N substituting for Ge or Si at the Si0.5Ge0.5/Si(001) heterointerface, 1.69×10¹⁴ per cm²
functional: r²SCAN
remark: another sort of site lies lower; the alloy is an ordered stand-in
energy of an interstitial in Si away from the interface, relative to the main interface site: -0.08 eV
substitutional impurity energy in the bulk of the silicon, referenced to the principal interfacial site: 0.14 eV
energy for Si-site substitution in the sixth atomic plane of Si with respect to the main interfacial site: 0.18 eV
energy for Si-site substitution in the third atomic layer of Si with respect to the main interfacial site: 0.06 eV
energy with respect to the main interfacial site when replacing Si in the first atomic layer of silicon: 0.04 eV
energy change on moving the impurity from the main interface site to the Si site in the first atomic layer of Si0.5Ge0.5: 0.00 eV

Ba3Nb2O8(01-12) [R-3m]/ThOTe(001) [P4/nmm] interface
functional: r2SCAN+rVV10
W_sep: 0.57 J/m^2
shortest interatomic distance across the interface: 2.26 Å
interface dipole: -1.75 eV

Rh2Ge on top of SiGe(001)
functional: r2SCAN with HSE06 band edges
electron Schottky barrier: 0.94 eV
hole Schottky barrier: 0.09 eV

Fm-3m Al(100) on I-42d MgGeAs2(110)
functional: r2SCAN+rVV10
remark: this method failed a lab check: work of separation
W_sep: 1.11 J/m^2